First-principles data

According to r²SCAN, the strontium-hydrogen pair (Sr_{Hf}–H_{i}) in monoclinic HfO2 (space group P21/c, #14) (in the q = -1 charge state) (remark: such values missed their lab check) has an initial-state O 1s core-level binding energy shift relative to the pristine crystal for an atom 3.1 Å from the defect center of -0.22 eV, an initial-state O 1s core-level binding energy shift relative to the pristine crystal for an atom 3.3 Å from the defect center of -0.05 eV, an initial-state O 1s core-level binding energy shift relative to the pristine crystal for an atom 3.4 Å from the defect center of -0.62 eV, an initial-state O 1s BE shift vs. pristine bulk (one atom at 3.6 Å from the defect center, lower-valued of 2 distinct environments there) of -0.51 eV, an initial-state O 1s core-level shift (CLS, binding-energy scale) from pristine bulk for one atom in the shell 3.6 Å from the defect center, higher in value of the shell's 2 site classes of -0.23 eV and an initial-state O 1s core-level binding energy shift relative to the pristine crystal for an atom 4.9 Å from the defect center of -0.51 eV.

According to r²SCAN, the carbon-magnesium pair (CO–MgHf) in ordered Hf0.5Zr0.5O2 (space group Pc, #7) (polar orthorhombic phase, alternating Hf/Zr (001) layers, charge state -2, O site coordinated by 2 Hf (2.04–2.14 Å) and 1 Zr (2.17 Å)) (remark: such values missed their lab check) has an initial-state O 1s core-level binding energy shift relative to the pristine crystal for an atom 3.2 Å from the defect center of -0.41 eV, an initial-state O 1s core-level binding energy shift relative to the pristine crystal for an atom 3.5 Å from the defect center of -0.44 eV, an initial-state O 1s core-level binding energy shift relative to the pristine crystal for an atom 3.6 Å from the defect center of -0.24 eV and an initial-state O 1s core-level binding energy shift relative to the pristine crystal for an atom 3.8 Å from the defect center of 0.03 eV.